Simulation summary

AlTiTaO6 (space group No. 113) by r²SCAN → calculated Kane energy of the transition across the least direct gap 0.00 eV
PdPt2Si6 (space group No. 139) by r²SCAN → volume 15.9 Å³ per atom
CaZnF4 (space group I41/a) by r²SCAN → formation energy -3.40 eV per atom
alpha-Ga4GeO8 by r²SCAN → formation energy -2.02 eV per atom
Ba5CdSb2 (space group No. 140) by r2SCAN+rVV10 → formation energy -0.88 eV per atom
HgTi(BO3)2 (space group No. 148) by r2SCAN+D4 → static dielectric constant 18.5
AuSn3Sb6 (space group R-3m) by r²SCAN → formation energy 0.02 eV per atom
Na5(HPO4)(PO4) (space group Cm) by r²SCAN → electronic permittivity 2.19, lowest optical vibration at Γ 22 cm⁻¹, highest vibration at Γ, with the longitudinal shift 3434 cm⁻¹, mean frequency of the polar vibrations 39 cm⁻¹
LuInGa2O6 (space group No. 2) by DD-r2SCANH with spin-orbit coupling → excess of the least direct gap over the band gap by DD-r2SCANH 0.00 eV
K2Li2Th3P4 (space group No. 156) by r2SCAN+rVV10 → magnetic moment 0.00 μB per atom
K3CuMo2O8 (space group No. 15) by HSE06 → calculated least direct gap 3.26 eV
NdYSbTe3 (space group P4/nmm) by r2SCAN+rVV10 → formation energy -1.39 eV per atom
Li12Zn3Al3Sn2 (space group No. 160) by r²SCAN → density 3.13 g/cm³, energy above competing phases 21 meV/atom, cohesive energy 2.33 eV/atom, states at Fermi level 0.23 per eV per atom
La2PI2 (space group P-3m1) by GGA-PBEsol → phonon-limited resistivity at 300 K 41.6 μΩ cm
CuInTiO4 (space group R3m) by r²SCAN → density 5.24 g/cm³, energy above competing phases 160 meV/atom, cohesive energy 5.23 eV/atom, states at Fermi level 0.17 per eV per atom
tuite (Ca3(PO4)2) by r²SCAN → electronic permittivity 3.03, lowest optical vibration -46 cm⁻¹, highest vibration at Γ, with the longitudinal shift 1196 cm⁻¹
InSCl (space group No. 59) by r²SCAN → density 4.02 g/cm³, energy above competing phases 20 meV/atom, cohesive energy 3.25 eV/atom
CuF2 (space group No. 14) by r²SCAN → density 4.86 g/cm³, energy above competing phases 18 meV/atom, cohesive energy 3.70 eV/atom
Mg4ScPS4 (space group No. 6) by r²SCAN → hole mass in the heaviest direction 12.77 mₑ, density-of-states mass of the holes 0.79 mₑ, holes' distance to the next band at their edge 0.11 eV, holes' least distance to the next band, among the states near their edge 0.11 eV, distance from the holes' edge to the other spin's 0.00 eV
Ti3Co5Ni15P6 (space group No. 160) by r²SCAN → root-mean-square Fermi velocity 1.31 10⁵ m/s
CaNiZnSi (space group No. 63) by a learned potential, on a structure that the potential relaxed and DFT didn't → volume by a learned potential, on a structure that it relaxed and DFT didn't 17.74 Å³ per atom, formation energy by a learned potential, on a structure that it relaxed and DFT didn't -0.450 eV per atom, energy above rivals by a learned potential, on a structure that it relaxed and DFT didn't 33 meV per atom
WMoO6 (space group No. 7) by r2SCAN+rVV10 → static dielectric constant 49.2
CuGaGe2P4 (space group No. 112) by r²SCAN → volume 19.4 Å³ per atom
Na2GeTeO6 (space group R3) by r²SCAN → formation energy -1.68 eV per atom